DFT results

Crystal & Symmetry & Case & Theory & Remark & Result \\
\hline
SnCd₄S₄Se(112̄0) surface & No. 160 & 7.8-Å-thick slab & HSE & - & electron affinity 4.08 eV \\
PoSbI & C2/m & Se substituting for I, 1 in 12 & BEEF-vdW & doubtful: it includes the strain energy of another functional's geometry & substitution energy 1.12 eV \\
Zn₂Au₄YMg & No. 166 & - & r²SCAN & - & lattice constant a 4.487 Å; lattice constant c 25.24 Å \\
Ni₂PtFe₃Mn₂ & No. 6 & Ni_Mn⁰ center (next to 6 Fe, 3 Mn, 1 Ni and 2 Pt), 32-atom cell, chemical potentials of the pure elements & r²SCAN & - & formation energy -0.15 eV \\